At the r2SCAN with half a core hole level, an O atom (neighbours Ga at 1.92 Å (which has 5 O), Zn at 1.94 Å (4 O), Zn at 2.08 Å (5 O), In at 2.36 Å (6 O)) in a-InGaZnO4 obtained at a quenching rate of 270 K ps⁻¹ (defect-free, quenched sample 7, 1 eV broadening, energy scale calibrated to ZnO's measured peak) (remark: not checked against measurements; a learned potential made the glass) shows a peak cross-section of the O K-edge absorption (1st of 3 peaks) of 1.14 Mb, a peak cross-section of the O K-edge absorption (2nd of 3 peaks) of 0.85 Mb and a peak cross-section of the O K-edge absorption (3rd of 3 peaks) of 0.87 Mb.